Formula & Space group & System & Functional & Remark & Result & experimental value \\
\hline
Li1 Mg1 Pt1 Sn1 & F-43m & - & optB88-vdW & doubtful & average band velocity magnitude at E$_F$ 9.559 10⁵ m/s & - \\
Ba1 Si1 & Cmcm & under 1.5 GPa pressure & r2SCAN & doubtful & average band velocity magnitude at E$_F$ 3.253 10⁵ m/s & - \\
ordered Hf$_{0.5}$Zr$_{0.5}$N & P-6m2 & ε_[1-100] = -1.6%, uniaxial & PBEsol & doubtful & average band velocity magnitude at E$_F$ 4.815 10⁵ m/s & - \\
CoAgAl & I4mm & -1.6% uniaxial strain along [001] & rev-vdW-DF2 & - & average band velocity magnitude at E$_F$ 4.542 10⁵ m/s; total energy per atom referenced to zero strain 0.802 meV atom⁻¹; stress along the uniaxial loading direction (positive for tension) -1.214 GPa & - \\
Eu1 Te1 & Fm-3m & - & SCAN & - & average band velocity magnitude at E$_F$ 1.752 10⁵ m/s; maximum atom-resolved spin moment 6.643 Bohr magnetons & ordered moment 6.94 μB (NaCl type, for Eu, extrapolated to 0 K) \\
H2 Nb1 Sc1 & Pmmm & [100] axis strained by +2.4%, remaining dimensions unchanged & PBE & doubtful & average band velocity magnitude at E$_F$ 3.043 10⁵ m/s & - \\
Cr1 Hf1 N2 & P-6m2 & - & r2SCAN+rVV10 & - & average band velocity magnitude at E$_F$ 1.617 10⁵ m/s & - \\
cubic NbN & - & - & PBEsol & doubtful & average band velocity magnitude at E$_F$ 8.578 10⁵ m/s & - \\
ordered MnS$_{0.5}$Te$_{0.5}$ & P3m1 & in the unit cell of Cd$_2$STe & PW91 & - & average band velocity magnitude at E$_F$ 1.411 10⁵ m/s; maximum atom-resolved spin moment 4.367 Bohr magnetons & - \\
α-Mg & - & - & PBE & doubtful & average band velocity magnitude at E$_F$ 9.239 10⁵ m/s & - \\
Cd1 Mg2 Pb1 & F-43m & - & PBE+D3(BJ) & doubtful & average band velocity magnitude at E$_F$ 8.583 10⁵ m/s & - \\
CuAlO2 & P3m1 & - & PBE+D3 & - & average band velocity magnitude at E$_F$ 1.130 10⁵ m/s & - \\
NbP & P63/mmc & started as NiAs type & r2SCAN & doubtful & average band velocity magnitude at E$_F$ 3.097 10⁵ m/s & - \\
Nb2 Pt1 Ru1 & P4/mmm & - & rev-vdW-DF2 & - & average band velocity magnitude at E$_F$ 4.453 10⁵ m/s & - \\
Au1 Bi1 In2 & F-43m & in the unit cell of Li$_2$AuBi & r2SCAN & doubtful & average band velocity magnitude at E$_F$ 8.350 10⁵ m/s & - \\
Eu1 Na1 Tl2 & P4/mmm & - & PBEsol & doubtful & average band velocity magnitude at E$_F$ 4.147 10⁵ m/s; near-E$_F$ spin polarization 13.76 % & - \\
half-Heusler NbCoSb & - & (001) in-plane biaxial strain of +2.4% & LDA & - & average band velocity magnitude at E$_F$ 2.034 10⁵ m/s; total energy per atom referenced to zero strain 18.98 meV atom⁻¹; average in-plane stress (tensile positive) 7.211 GPa & - \\
GaSi2 & P-3m1 & on the lattice of GaAl2 & WC & doubtful & average band velocity magnitude at E$_F$ 11.77 10⁵ m/s & - \\
Sn & Pm-3m & - & MS2 & - & average band velocity magnitude at E$_F$ 13.44 10⁵ m/s & - \\
Hg3 Zr1 & Pm-3m & - & optB88-vdW & doubtful & average band velocity magnitude at E$_F$ 3.777 10⁵ m/s & - \\
Au1 Cu1 F2 & R3m & under 1.5 GPa pressure & PBE & - & average band velocity magnitude at E$_F$ 0.953 10⁵ m/s; maximum atom-resolved spin moment 0.186 Bohr magnetons & - \\
Al1 As1 Ga1 N1 & R3m & - & PBE & doubtful & average band velocity magnitude at E$_F$ 5.767 10⁵ m/s & - \\
Cd1 S2 Sn1 & P4mm & under 2 GPa pressure & LDA & - & average band velocity magnitude at E$_F$ 4.879 10⁵ m/s & - \\
Ni1 Pt2 Ru1 & P4/mmm & [110] axis strained by -3.6%, remaining dimensions unchanged & SCAN & doubtful & average band velocity magnitude at E$_F$ 3.163 10⁵ m/s & - \\